Simulation summary

Within harmonic transition-state theory on rev-vdW-DF2, the reaction CHC* → CH* + C* on Mo(110) (remark: this method missed its lab check on barriers) is found to have a log10 of the forward rate constant in s⁻¹ (200 °C) of -0.3, a log10 of the forward rate constant in s⁻¹ (300 °C) of 2.1, a log10 of the forward rate constant in s⁻¹ (400 °C) of 3.8 and a log10 of the backward rate constant in s⁻¹ (300 °C, per site at unit coverages) of 1.3.

Within rev-vdW-DF2, the transition state for diffusion of C into the Rh(100) surface (1.7 C atoms/nm², between its most stable site up to 2.15 Å deep and that 2.15 to 4.3 Å deep) is found to have a height of C above the clean surface's top atoms of -2.38 Å, a distance from C to the nearest Rh of 1.83 Å and a Bader charge of C of -0.38 e.

an AbA CaC BcB CbC stacked WS2 multilayer (layer number N = 4) (sites lettered from the bottom, anions in capitals) was studied in rev-vdW-DF2 with spin-orbit coupling (remark: not checked against measurements), where its valence band maximum relative to the vacuum above (at Γ) equals -5.332 eV, its share of the valence band maximum on layer 1 from the bottom equals 19 %, its share of the valence band maximum on layer 2 from the bottom equals 48 %, its share of the valence band maximum on layer 3 from the bottom equals 28 %, its share of the valence band maximum on layer 4 from the bottom equals 5 % and its conduction band minimum relative to the vacuum above (at 0.53 of the way from Γ to K) equals -4.334 eV.

Within RPBE//rev-vdW-DF2, OH* → H* + O* on Ru/Si-terminated CsCl-type RuSi(110) is found to have an activation barrier from the adsorbed reactant of 1.52 eV.

the reaction RuO4* → RuO3* + O* on Ru(0001) precovered with 11.8 H per nm² (1.02 nm² cell) was studied in rev-vdW-DF2 (remark: this method missed its lab check on clean surfaces' barriers; the clean surface's value is doubtful), where its energy of the transition state less that on the clean surface, both relative to the gas equals 1.39 eV.

An In atom (bonded to 6 O; 3.23 Å from the defect) at interstitial H (charge -1; as H on metal; nearest metals Zn at 1.6 Å, Zn at 1.7 Å, In at 3.2 Å, In at 3.2 Å and Ga at 3.3 Å) in amorphous InGaZnO4 was studied in HSE06 on r2SCAN geometries (remark: such values missed their lab check, which had only other elements; a learned potential made the glass; usually not the lowest form at this charge), where its quadrupole coupling C_Q of ¹¹⁵In equals 336 MHz.

Within PBEsol on HSE06 geometries, an aluminum dopant on a silicon site complexed with the hydrogen interstitial (Al_Si–H_i) in alpha-quartz SiO2 (#154) (charge +1, spin 1/2, about C1 symmetry) (remark: HSE06, which gave the structure, may spread the hole too far) is found to have a net spin on all the Al atoms of -0.01 electrons, a net spin on all the H atoms of 0.00 electrons, a net spin on all the O atoms of 1.02 electrons and a net spin on all the Si atoms of -0.01 electrons.

Within B3LYP-D4/C-PCM, the third intermediate in the aqueous cleavage of the Si-N bond of Si(NH2)2F-NHSiH3 (a cluster model of silicon nitride) by H2F3⁻ (3 further explicit waters, etchant at 1 mol/L, associative path; at this point: adduct) is found to have a Si-N distance (bond to the leaving group) of 1.805 Å, a Si-O distance (new bond) of 1.864 Å and an angle between the new bond and the bond to the leaving group of 94 degrees.

Within rev-vdW-DF2, atomic Si adsorbed on Si-terminated IrSi(011) (axes b < a < c) is found to have a net Bader charge on the adsorbate of 0.54 e, a work function change on adsorption (one adsorbate per 1.57 nm²) of -0.05 eV and a highest harmonic wavenumber of the adsorbate of 278 cm-1.

amorphous indium zinc oxide (In:Zn = 1:3 in atomic ratio) with interstitial hydrogen (mean over samples) was studied in r2SCAN + transition-state theory (remark: a learned potential made the glass; the activation energy is too high, to judge by measurements), where its log10 of the defect's diffusivity in cm²/s (charge +1, at 100 °C) equals -18.7, its log10 of the defect's diffusivity in cm²/s (charge +1, at 200 °C) equals -15.0, its log10 of the defect's diffusivity in cm²/s (charge +1, at 300 °C) equals -12.5 and its log10 of the defect's diffusivity in cm²/s (charge +1, at 400 °C) equals -10.8.

the ligand-exchange pathway from MoF6 + BCl3 to MoClF5 + BCl2F in the gas phase was studied in transition-state theory with Eckart tunneling on CCSD(T)//ωB97X-D3(BJ) (remark: not checked against measurements; its basis overbinds saddles with such heavy atoms, so the barrier is probably too low), where its log10 of the rate constant in cm³ molecule⁻¹ s⁻¹ (100 °C, high-pressure limit) equals -24.2, its log10 of the rate constant in cm³ molecule⁻¹ s⁻¹ (200 °C, high-pressure limit) equals -22.1, its log10 of the rate constant in cm³ molecule⁻¹ s⁻¹ (300 °C, high-pressure limit) equals -20.6 and its log10 of the rate constant in cm³ molecule⁻¹ s⁻¹ (400 °C, high-pressure limit) equals -19.6.

Within RPBE, Al substituting for Si at the coincidence interface of C54 TiSi2(001) with Si-terminated 3C-SiC(111) (one solute atom per 0.59 nm², matched at 3:7 surface cells, rotated by 10.7°, SiC strained by 1.6% and 1%, with a the shortest axis and c the longest) (remark: not checked against measurements; an idealized interface, with no sites tried inside the SiC) is found to have a segregation energy from a substitutional site in bulk TiSi2 (negative if bound) (most stable site) of -0.80 eV.